interstitial O in amorphous InGaZnO4 of low density (4.75 g/cm³) (mean over sites) was studied in DD-PBE0 (remark: a learned potential made the glass; not checked against measurements; it may sooner change its charge at most sites; a lower hop is often missed), where its lowest single-hop barrier (charge 0, the O-O bond passes to another pair of O) equals 1.76 eV.
Within r²SCAN, an O atom (neighbours Zn at 1.97 Å (which has 4 O), Zn at 2.02 Å (4 O), Zn at 2.04 Å (4 O), In at 2.22 Å (6 O)) in amorphous indium-zinc oxide (1:3 In:Zn) (pristine, quenched model 5) (remark: not checked against measurements; a learned potential made the glass) is found to have an initial-state O 1s core-level binding energy shift relative to the O average in the defect-free film of 0.42 eV.
A C substitutional on O neighboring a Sn substitutional on In in bixbyite indium oxide (space group Ia-3, no. 206) (minimum-energy configuration at every charge state) was studied in DD-r2SCAN (remark: the supercell may bias an open shell's anisotropy; not checked against measurements), where its min. slope of formation energy vs. (001) biaxial tensile strain across orientational variants of the defect, charge 0 equals -61 meV/%, its biaxial strain coefficient of the defect formation energy ((001) plane, tensile positive), highest value over all orientations, charge state 0 equals -1 meV/%, its lowest slope of formation energy vs. tensile strain among defect orientations, uniaxial stress along [110], charge 0 equals -29 meV/% and its strain derivative of the defect formation energy for uniaxial stress along [110] (tensile strain positive), charge state 0, maximum over defect orientations equals 4 meV/%.
Within HISS, W_Zn with added H near the a-HfO2/a-InGaZn4O7 interface (2.7 Å into the a-InGaZn4O7 from interface 1) (remark: one site in one model; includes a wider rearrangement of the stack; an unsure charge correction; its depth differs with its charge; not checked against measurements) is found to have a ΔE of the passivation reaction with H2 molecules as reference, EF = midgap of a-InGaZn4O7 (ΔE < 0 exothermic) of -1.36 eV.
the splitting of adsorbed SiHCl3 into adsorbed SiHCl2 and one chlorine adatom on Si-terminated Mo3Si(110) with silicon predeposited at an areal density of 8.9 atoms/nm² (surface cell area 1.35 nm²) was studied in rev-vdW-DF2 (remark: not checked against measurements), where its ΔE of reaction with adsorbates at infinite separation equals -0.83 eV.
polar orthorhombic (Pca21) Hf0.25Zr0.75O2 with Ba on 3.12% of the cation sites and compensating vacancies on 1.56% of the O sites (stress-free, one quasi-random Zr24Hf7BaO63 cell, uniform polarization reversal with the polar and spacer layers swapping roles) was studied in r2SCAN+rVV10 (remark: not checked against measurements), where its switching barrier Eb equals 60.0 meV per formula unit, its energy difference between the reversed and initial states at fixed dopant positions equals 27.5 meV per formula unit and its ferroelectric polarization Ps along c, half of the total reversal 2P_s equals 48.6 μC/cm2.
Within PBEsol on HSE06 geometries, Mg on Hf's site next to S on O's site in monoclinic HfO2 (space group P21/c) (charge +1, spin 1/2, on the O site with 3 Hf at a mean 2.08 Å, about C1 symmetry, nucleus: Mg with 6 O at 2.00 to 2.47 Å and 1 S at 2.43 Å, part of the defect, 2.43 Å from the atom with the most spin) (remark: this charge is never the stable one; the sign means little, as η is near 1) is found to have a CQ(²⁵Mg) of -7.46 MHz.
The reaction O-H* + NbF5 → O-NbF4* + HF (first ligand exchange) on α-Al2O3(0001) bearing 15.3 bridging OH per nm² (hydroxylated) (1.37 nm² supercell) was studied in rev-vdW-DF2//r2SCAN+rVV10 (remark: not checked against measurements), where its reaction energy from separated reactants to separated products equals -1.25 eV, its relative energy of the adsorbed product state before desorption (separated reactants = 0) equals -1.95 eV and its volatile by-product desorption energy equals 0.70 eV.
Within RPBE//r2SCAN+rVV10, the reaction NH3(g) + CH3* → NH2* + CH4(g) (exchange with a surface group; the molecule's H atom bonds to the surface group's C atom, and the rest of the molecule stays on the surface) at a surface Ga atom on otherwise clean Al0.5Ga0.5N(10-10) surface (neighbouring N capped by H, 1.27 nm² simulation cell) (remark: not checked against measurements; a higher saddle may lie on the way; one random arrangement of the alloy; the barrier may be largely the molecule's release from another site; the saddle covers only a later part of the step; the saddle covers only part of the step) is found to have an Ea,rev (from adsorbed products) of 0.76 eV.
SiCl4* dissociating into SiCl3* and Cl* on Ru/Si-terminated RuSi (CsCl type) (110) precovered with 2.1 trimethylenemethane per square nanometre (0.97 nm² cell, tmm: trimethylenemethane) was studied in optB88-vdW//rev-vdW-DF2 (remark: the same calculation in rev-vdW-DF2 missed its lab check on clean surfaces' barriers; DFT didn't follow the whole path; the clean surface's value is doubtful), where its transition-state destabilization relative to the clean surface, both energies referenced to the gas (positive = less stable) equals -0.12 eV.
Ge_Ni in a-Ni55W45 (mean across local environments, one per site) was studied in PBEsol on r2SCAN geometries (remark: not checked against measurements; a learned potential made the glass), where its E_sub with μ_Ge and μ_Ni set to the bulk elements equals -0.37 eV.
C_O with added H near the a-Al2O3/a-InGaZn4O7 interface (1.9 Å into the a-InGaZn4O7 from interface 1) was studied in TASK (remark: one site in one model; the glass itself may hold the carrier; the passivant doesn't stay bonded at the defect; includes a wider rearrangement of the stack; an unsure charge correction; the same calculation in HSE06 missed its lab check), where its Et − Ev (+7/0), a-InGaZn4O7 equals 1.41 eV.